DFT results

When TiTaGe2 (space group Pmm2) is calculated with WC (remark: doubtful: it includes the strain energy of another functional's geometry), the E_form is -0.35 eV/atom. When ZrSiCSn (space group P3m1) is calculated with GGA-PBEsol, the E_form is 0.28 eV/atom.